DFT results

formula  system  method  remark  result
SiO2 on (11-20)-oriented SiC (4H polytype)  Si atom (bonded to 2 O at 1.63 to 1.77 Å and 2 C at 1.86 to 1.88 Å; 3.2 Å from the defect's centre; 0.7 Å into the 4H-SiC from the interface) at a Si vacancy (charge +1; spin moment 1 μB; 0.7 Å into the 4H-SiC from the interface) in a stack  HSE06 ΔSCF  atoms' shifts narrowly missed their lab check; one small model of the interface; the mean of any spin-split line; includes a wider rearrangement of the stack; atoms move off their sites; the frozen core made Si's shifts 12% too large in test molecules  Si 2p BE shift (reference: mean peak position inside defect-free 4H-SiC) 2.23 eV
SiO2/Si(001) system with nitrogen incorporation  Si atom (bonded to 1 N at 1.75 Å, 1 S at 2.16 Å and 2 Si at 2.34 to 2.36 Å; bonded to the added S; 1.2 Å into the Si from the interface) at a regular Si-Si bond with added S (charge 0; 0.9 Å into the Si from the interface) in a stack  HSE06 ΔSCF  atoms' shifts narrowly missed their lab check; one small model of the interface; the frozen core made Si's shifts 12% too large in test molecules  Si 2p XPS chemical shift from the mean binding energy inside the defect-free silicon 1.20 eV